Simulation summary

We ran r²SCAN on tetragonal CdP2 and found that its electron density of states mass is 1.4 m_e, its effective density of conduction states at 300 K is 4.1e+19 per cm³, its distance to the next conduction band is 0.00 eV, its hole mass is 0.95 m_e, its hole density of states mass is 2.6 m_e and its effective density of valence states at 300 K is 1e+20 per cm³.
When C9H17CoN6 (space group P-1, No. 2) is calculated with r2SCAN+rVV10, the electron density of states mass is 7.9 m_e, the effective density of conduction states at 300 K is 5.5e+20 per cm³, the distance to the next conduction band is 0.01 eV, the hole mass is 6.7 m_e, the hole density of states mass is 9.1 m_e and the effective density of valence states at 300 K is 6.9e+20 per cm³.
When NaGdCoWO6 (space group P21, No. 4) is calculated with r2SCAN+U, the electron density of states mass is 8.1 m_e, the effective density of conduction states at 300 K is 5.8e+20 per cm³, the distance to the next conduction band of its spin is 0.05 eV, the hole mass is 5.2 m_e, the hole density of states mass is 4.7 m_e and the effective density of valence states at 300 K is 2.6e+20 per cm³.
We ran r2SCAN+rVV10 on LaCuPCl (space group R-3m) and found that its electron density of states mass is 1.8 m_e, its effective density of conduction states at 300 K is 6e+19 per cm³, its distance to the next conduction band is 0.67 eV, its hole mass is 3.6 m_e, its hole density of states mass is 5.5 m_e and its effective density of valence states at 300 K is 3.2e+20 per cm³.
We ran r2SCAN+rVV10 on C13H16O2 (space group P-1, No. 2) and found that its electron density of states mass is 11 m_e, its effective density of conduction states at 300 K is 8.9e+20 per cm³, its distance to the next conduction band is 0.00 eV, its hole mass is 4.9 m_e, its hole density of states mass is 4.1 m_e and its effective density of valence states at 300 K is 2.1e+20 per cm³.
When LiMn3CrO8 (space group R3m, No. 160) is calculated with r2SCAN+U, the electron density of states mass is 1.5 m_e, the effective density of conduction states at 300 K is 4.7e+19 per cm³, the distance to the next conduction band of its spin is 0.08 eV, the distance to the conduction bottom of the other spin is 0.21 eV, the hole mass is 3.2 m_e and the hole density of states mass is 6.1 m_e.
We ran r²SCAN on Cs2ReF7 (space group C2/c, No. 15) and found that its electron density of states mass is 24 m_e, its effective density of conduction states at 300 K is 2.9e+21 per cm³, its distance to the next conduction band of its spin is 0.00 eV, its distance to the conduction bottom of the other spin is 0.75 eV, its hole density of states mass is 20 m_e and its effective density of valence states at 300 K is 2.2e+21 per cm³.
We ran r²SCAN on Bi2NpO6 (space group Pnnm, No. 58) and found that its electron density of states mass is 6.2 m_e, its effective density of conduction states at 300 K is 3.9e+20 per cm³, its distance to the next conduction band of its spin is 0.00 eV, its distance to the conduction bottom of the other spin is 0.11 eV, its hole density of states mass is 19 m_e and its effective density of valence states at 300 K is 2.1e+21 per cm³.
We ran r2SCAN+rVV10 on K2CoTiS4 (space group Fddd, No. 70) and found that its electron density of states mass is 6.9 m_e, its effective density of conduction states at 300 K is 4.6e+20 per cm³, its distance to the next conduction band of its spin is 0.00 eV, its hole mass is 4.2 m_e, its hole density of states mass is 5.8 m_e and its effective density of valence states at 300 K is 3.5e+20 per cm³.
We ran r2SCAN+rVV10 on TiMoTe3F (space group P3m1, No. 156) and found that its electron density of states mass is 3.0 m_e, its effective density of conduction states at 300 K is 1.3e+20 per cm³, its distance to the next conduction band of its spin is 0.59 eV, its distance to the conduction bottom of the other spin is 0.13 eV, its hole mass is 1.3 m_e and its hole density of states mass is 2.0 m_e.
When Rb2PbCl4 (space group Pbam) is calculated with r2SCAN+rVV10, the electron density of states mass is 2.2 m_e, the effective density of conduction states at 300 K is 8.4e+19 per cm³, the distance to the next conduction band is 0.00 eV, the hole mass is 1.7 m_e, the hole density of states mass is 1.8 m_e and the effective density of valence states at 300 K is 6.2e+19 per cm³.
We ran r2SCAN+U on Sr4CoSbO8 (space group Cmmm, No. 65) and found that its electron density of states mass is 11 m_e, its effective density of conduction states at 300 K is 9.8e+20 per cm³, its distance to the next conduction band of its spin is 0.00 eV, its hole mass is 6.2 m_e, its hole density of states mass is 7.6 m_e and its effective density of valence states at 300 K is 5.2e+20 per cm³.
We ran r2SCAN+rVV10 on Mg2Al2Te2Se3 (space group P-3m1) and found that its electron density of states mass is 0.94 m_e, its effective density of conduction states at 300 K is 2.3e+19 per cm³, its distance to the next conduction band is 0.12 eV, its hole mass is 1.8 m_e, its hole density of states mass is 5.1 m_e and its effective density of valence states at 300 K is 2.9e+20 per cm³.
We ran r2SCAN+U on KLiMn2Si4O12 (space group C2/m) and found that its electron density of states mass is 18 m_e, its effective density of conduction states at 300 K is 2e+21 per cm³, its distance to the next conduction band of its spin is 1.52 eV, its hole density of states mass is 24 m_e, its effective density of valence states at 300 K is 2.9e+21 per cm³ and its distance to the next valence band of its spin is 0.60 eV.
When Ca5P3H (space group P63/mcm, No. 193) is calculated with r²SCAN, the electron density of states mass is 2.9 m_e, the effective density of conduction states at 300 K is 1.2e+20 per cm³, the distance to the next conduction band is 0.00 eV, the hole mass is 0.28 m_e, the hole density of states mass is 0.29 m_e and the effective density of valence states at 300 K is 3.9e+18 per cm³.
When CsPuMo2O8 (space group P-3m1, No. 164) is calculated with r²SCAN, the electron density of states mass is 7.3 m_e, the effective density of conduction states at 300 K is 5e+20 per cm³, the distance to the next conduction band of its spin is 0.00 eV, the distance to the conduction bottom of the other spin is 0.39 eV, the hole density of states mass is 25 m_e and the effective density of valence states at 300 K is 3.1e+21 per cm³.
When BaYAgTe2S (space group Cmcm, No. 63) is calculated with r2SCAN+rVV10, the electron density of states mass is 0.53 m_e, the effective density of conduction states at 300 K is 9.7e+18 per cm³, the distance to the next conduction band is 0.40 eV, the hole mass is 0.55 m_e, the hole density of states mass is 0.64 m_e and the effective density of valence states at 300 K is 1.3e+19 per cm³.
We ran r2SCAN+U on Sr2CrPuO6 (space group P-1, No. 2) and found that its electron density of states mass is 12 m_e, its effective density of conduction states at 300 K is 1e+21 per cm³, its distance to the next conduction band of its spin is 0.30 eV, its hole mass is 7.8 m_e, its hole density of states mass is 10 m_e and its effective density of valence states at 300 K is 7.9e+20 per cm³.
When RbLiPuS3 (space group P21/m, No. 11) is calculated with r2SCAN+rVV10, the electron density of states mass is 11 m_e, the effective density of conduction states at 300 K is 8.6e+20 per cm³, the distance to the next conduction band of its spin is 0.00 eV, the distance to the conduction bottom of the other spin is 1.25 eV, the hole mass is 1.1 m_e and the hole density of states mass is 2.1 m_e.
We ran r²SCAN on Ho2CF2 (space group P-3m1) and found that its electron density of states mass is 1.3 m_e, its effective density of conduction states at 300 K is 3.9e+19 per cm³, its distance to the next conduction band is 3.10 eV, its hole mass is 2.3 m_e, its hole density of states mass is 8.0 m_e and its effective density of valence states at 300 K is 5.6e+20 per cm³.
When FrTcF6 (space group R-3m, No. 166) is calculated with r²SCAN, the electron density of states mass is 6.7 m_e, the effective density of conduction states at 300 K is 4.4e+20 per cm³, the distance to the next conduction band of its spin is 4.15 eV, the distance to the conduction bottom of the other spin is 0.92 eV, the hole mass is 28 m_e and the hole density of states mass is 13 m_e.
When Sr2Pb2HoCu3O8 (space group P21/c) is calculated with r²SCAN, the electron density of states mass is 1.5 m_e, the effective density of conduction states at 300 K is 4.6e+19 per cm³, the distance to the next conduction band of its spin is 0.00 eV, the hole mass is 0.61 m_e, the hole density of states mass is 2.2 m_e and the effective density of valence states at 300 K is 8.3e+19 per cm³.
When Li4OsH6 (space group R-3c) is calculated with r²SCAN, the electron density of states mass is 1.9 m_e, the effective density of conduction states at 300 K is 6.7e+19 per cm³, the distance to the next conduction band is 0.00 eV, the hole mass is 6.3 m_e, the hole density of states mass is 9.9 m_e and the effective density of valence states at 300 K is 7.8e+20 per cm³.
When Na2PdPtO4 (space group P2/m, No. 10) is calculated with r²SCAN, the electron density of states mass is 3.0 m_e, the effective density of conduction states at 300 K is 1.3e+20 per cm³, the distance to the next conduction band is 0.95 eV, the hole mass is 3.7 m_e, the hole density of states mass is 5.5 m_e and the effective density of valence states at 300 K is 3.3e+20 per cm³.